First-principles data

An O atom (bonded to 3 In and 1 Ga at 1.92 to 2.41 Å) in low-density a-InGaZnO4 (ρ = 4.75 g/cm³) (defect-free, quenched sample 5) was studied in HSE06 on r2SCAN geometries (remark: such values missed their lab check; a learned potential made the glass), where its ¹⁷O C_Q equals -3.07 MHz.